Calculated properties

formula & case & method & average distance between the defect Al atom and 4 neighboring O atoms [angstrom] \\
\hline
A-type La$_{2}$O$_{3}$ & $\mathrm{Al_{La}}$-$\mathrm{Zr_{La}}$ pair, net charge +1, C1 with pseudo-Cs symmetry & PBEsol at r2SCAN's lattice & 1.810 \\